Computed values

## Ni4Ir3 [I4/mmm], neutral nitrogen interstitial, 35 atoms/cell
DFT-HSE06 results
density of states within about 0.4 eV of the Fermi level: 0.738 states/eV per atom

## Ir4ScY3 [P4/mmm], neutral antisite iridium on the scandium sublattice, 32 atoms/cell
DFT-r2SCAN results
density of states within about 0.4 eV of the Fermi level: 0.500 states/eV per atom

## VMoS3Se [Pmm2], neutral antisite molybdenum on the vanadium sublattice (next to 2 S and 4 Se), 24 atoms/cell
vdW-DF2 results
density of states within about 0.4 eV of the Fermi level: 0.499 states/eV per atom

## Pd3Se2 [Cmcm], Br substituting for Se (8-fold site), 1 in 12
TM results
density of states within about 0.4 eV of the Fermi level: 0.600 states/eV per atom

## Co2AlSi2 [P-3m1], Mg substituting for Si, 8.33% Mg
DFT-r2SCAN results
density of states within about 0.4 eV of the Fermi level: 0.427 states/eV per atom

## In3Fe2Hf3 [P31m], cadmium substitutional on indium, substitution level 1/9
DFT-PBEsol results
density of states within about 0.4 eV of the Fermi level: 0.789 states/eV per atom

## Sn5Ge4Si [Cm], neutral Sn vacancy (site 5 of 5), 30-atom cell
OFR2 results
density of states within about 0.4 eV of the Fermi level: 0.276 states/eV per atom

## Zn2MgCa5 [Fmmm], neutral native zinc interstitial, 32 atoms/cell
DFT-HSE06 results
density of states within about 0.4 eV of the Fermi level: 0.727 states/eV per atom

## InLa2CaO [P2/m]
OFR2 results
density of states within about 0.4 eV of the Fermi level: 0.541 states/eV per atom

## AgTa2F12 [P-1]
r2SCAN+SOC results
density of states within about 0.4 eV of the Fermi level: 0.197 states/eV per atom

## Al8LaMg3 [P3m1], germanium substitutional on aluminum (site 1 of 4), 4.17% Ge doping
optB88-vdW results
density of states within about 0.4 eV of the Fermi level: 0.430 states/eV per atom

## Ru6NbTa2Ti3 [P4mm], neutral missing tantalum atom (next to 8 Ru, 4 Ta and 2 Ti), 24 atoms/cell
DFT-r2SCAN results
density of states within about 0.4 eV of the Fermi level: 0.381 states/eV per atom

## Ag5BiTe6 [C2/m], neutral Te interstitial, 36-atom cell
DFT-r2SCAN results
density of states within about 0.4 eV of the Fermi level: 0.460 states/eV per atom

## PdNi7 [R-3m], Cu substituting for Ni (site 3 of 4), 14.3% Cu
DFT (LDA) results
density of states within about 0.4 eV of the Fermi level: 1.499 states/eV per atom
spin polarisation near the Fermi level: -51.11 %
net spin moment of the cell: 3.595 μB
largest spin moment on one atom: 0.660 μB

## Al2Au4Sr3 [C2/m], neutral native gold interstitial, 27 atoms/cell
r2SCAN+SOC results
density of states within about 0.4 eV of the Fermi level: 0.465 states/eV per atom

## Ni15Fe4Mn [P4/mmm]
WC results
density of states within about 0.4 eV of the Fermi level: 0.800 states/eV per atom
spin polarisation near the Fermi level: -46.89 %
largest spin moment on one atom: 3.221 μB